DFT results

Measurements on unstrained ZnS (2H, P63mc) find a band gap of 3.91 eV (2 K, gap at Gamma). GW (G0W0 from PBE) gives wurtzite zinc sulphide ((0001) plane strained biaxially by -1.5%) a calculated smallest direct gap of 3.220 eV. PBE0@PBE gives Li4PtPdF12 (space group R-3m, No. 166) a calculated smallest direct gap of 4.545 eV. HSE06@PBE gives ZnGaAlSe4 (space group I-4, No. 82) (pressurized to 0.5 GPa) a calculated smallest direct gap of 2.924 eV. HSE06@PBE predicts that Zn3STe2 (space group C222, No. 21) ((001) plane strained biaxially by +2.4%) has a calculated smallest direct gap of 1.918 eV. rVV10 predicts that titanium orthosilicate (space group P2/c, No. 13) has a calculated smallest direct gap of 2.714 eV. revPBE predicts that 3R-cuprous aluminate has a calculated smallest direct gap of 2.587 eV. GW (G0W0 from PBE) predicts that YGa2BN4 (space group P3m1, No. 156) (in the unit cell of ScGa2BN4) has a calculated smallest direct gap of 2.979 eV. B3LYP gives TiGeO4 (space group Cmmm) (+1.6% biaxial strain in the (001) plane) a calculated smallest direct gap of 3.102 eV. HSE gives zinc-blende tin carbide a calculated smallest direct gap of 1.671 eV. GGA-PBEsol predicts that a free-standing 2D crystal of lead(II) bromide (isotropic in-plane strain of +1.2%) has a calculated smallest direct gap of 3.066 eV. r2SCAN+rVV10 gives Al2B2N3As (space group Pmm2, No. 25) a calculated smallest direct gap of 1.202 eV. r²SCAN predicts that Ba2ZrTiO6 (space group P4/mmm) has a calculated smallest direct gap of 2.704 eV.